First-principles data

Formula & Symmetry & System & Method & Remark & Result \\
\hline
La2NiCuGe2 & P-6m2 & Lu substitutional on La (Lu_La), 1 in 8 & r2SCAN+SOC & - & near-Fermi-level density of states (DOS, window half-width ≈ 0.4 eV) 0.625 states/eV per atom \\
NbTi2Si3C6 & P3m1 & Sc substituting for Ti (site 1 of 2), 1 in 6 & BEEF-vdW & - & near-Fermi-level density of states (DOS, window half-width ≈ 0.4 eV) 0.194 states/eV per atom \\
YTiCu2Pd4 & Pmm2 & - & MS-PBEl & - & near-Fermi-level density of states (DOS, window half-width ≈ 0.4 eV) 0.522 states/eV per atom \\
Ti2Si3Nb2C7 & Cm & - & HSE06 & - & near-Fermi-level density of states (DOS, window half-width ≈ 0.4 eV) 0.199 states/eV per atom \\
Ta5W3 & P4/mmm & Sc substituting for Ta (site 3 of 3), 1 in 20 & BEEF-vdW & - & near-Fermi-level density of states (DOS, window half-width ≈ 0.4 eV) 1.009 states/eV per atom \\
LaRhSi & P213 & Ga substitutional on Si (Ga_Si), 1 in 8 & vdW-DF2 & - & near-Fermi-level density of states (DOS, window half-width ≈ 0.4 eV) 0.553 states/eV per atom \\
BaPtSi3 & I4mm & - & PBEsol & - & near-Fermi-level density of states (DOS, window half-width ≈ 0.4 eV) 0.319 states/eV per atom \\
V12Pt3As & Pmmm & neutral V vacancy (site 4 of 5), 32-atom cell & vdW-DF3-opt1 & - & near-Fermi-level density of states (DOS, window half-width ≈ 0.4 eV) 1.159 states/eV per atom \\
Hf5In3 & P63/mcm & neutral In-site vacancy (V_In), 32-atom cell & HSE06 & - & near-Fermi-level density of states (DOS, window half-width ≈ 0.4 eV) 0.688 states/eV per atom \\
SrInB2O6 & R-3 & neutral B-site vacancy (V_B), 40-atom cell & HISS & - & near-Fermi-level density of states (DOS, window half-width ≈ 0.4 eV) 0.334 states/eV per atom \\
tetragonal Fe2B & I4/mcm & As substituting for Fe, 1 in 16 & HISS & - & near-Fermi-level density of states (DOS, window half-width ≈ 0.4 eV) 0.217 states/eV per atom; spin polarization ratio near the Fermi energy -18.44 %; total magnetic moment per cell 40.62 Bohr magnetons; maximum local spin moment 3.082 Bohr magnetons \\
Ba4CaTa3O12 & Im-3m & C substitutional on O (C_O) (next to 1 Ta), 4.17% C & HSE06 & - & near-Fermi-level density of states (DOS, window half-width ≈ 0.4 eV) 0.000 states/eV per atom \\
IrPtCuAl & F-43m & neutral Pt-site vacancy (V_Pt), 32-atom cell & LAK & - & near-Fermi-level density of states (DOS, window half-width ≈ 0.4 eV) 0.424 states/eV per atom \\
ScRu2Ge2 & I4/mmm & Ga substituting for Ge, 10% Ga & LDA & - & near-Fermi-level density of states (DOS, window half-width ≈ 0.4 eV) 0.579 states/eV per atom \\
IrAl6Si2 & P31m & Pt substituting for Ir, 1 in 6 & LDA & doubtful & near-Fermi-level density of states (DOS, window half-width ≈ 0.4 eV) 0.273 states/eV per atom \\
Ti12AgZn3 & P4/mmm & Ga substitutional on Zn (Ga_Zn) (site 1 of 2), 1 in 6 & PBEsol & - & near-Fermi-level density of states (DOS, window half-width ≈ 0.4 eV) 1.262 states/eV per atom \\